1. Si2W5 (P4/nmm, tetragonal), spin-restricted: r²SCAN computed electronic band gap 0.0 eV
2. C2Cs9I7N2 (P2/m, monoclinic): HSE06 computed electronic band gap 4.9 eV
3. O4Sn3 (P42/mbc, tetragonal): HSE06 computed electronic band gap 2.4 eV [observed: O4Sn3 (phase not stated): band gap 2.9 eV (approximate value)]
4. Ra2Sn (Pnma, orthorhombic): HSE06 computed electronic band gap 0.2 eV
5. K6OSe2 (Cmce), start: r²SCAN: GW (G₀W₀@r²SCAN) computed electronic band gap 2.9 eV
6. La2NPSe4 (P21, monoclinic): r²SCAN+rVV10 computed electronic band gap 1.6 eV
7. ordered Sr1.5Ca0.5MnWO6 (P1, triclinic): r²SCAN+U computed electronic band gap 2.3 eV
8. B2CaH8 (C222, orthorhombic): HSE06 computed electronic band gap 1.5 eV